First-principles data

Ni6 Si1 Ti1 (P4/mmm), same cell size and shape as VNi₆Si; vdW-DF-cx; mean density of states in a window of roughly ±0.2 eV centred on E_F 0.374 states/eV per atom
Cr2 Mg1 O8 Sr1 (I4̄m2); DFT-HSE06; mass density 3.509 g/cc; mean nearest-neighbour distance 1.754 Å; cell length a 7.217 Å; length of lattice vector c 6.248 Å; Mg-site bond length averaged over the 8 nearest neighbours 2.401 Å
KRb5Cu2Br4 (C2/m); DFT-HSE06; Cu-site bond length averaged over the 6 nearest neighbours 3.551 Å
Cu1 Ru5 W2 (Amm2); vdW-DF3-opt2; volume per atom 14 Å^3/atom
Al3 Ga3 Sb7 Tl1 (R3m); DFT-r2SCAN; volume per atom 30 Å^3/atom
KSbF6 (Fm-3m), +1.5% uniaxial strain along [001]; DFT (LDA); calculated minimum vertical band gap 5.762 eV
NbIr2Co (Ama2); rMS-RPBEl; mean density of states in a window of roughly ±0.2 eV centred on E_F 0.549 states/eV per atom
Al1 Y1 Zn1 (P6₃/mmc); DFT-PBEsol (remark: doubtful: the average over energy may be far from the value at the Fermi level itself, and can even change the other way); mean density of states in a window of roughly ±0.2 eV centred on E_F 0.620 states/eV per atom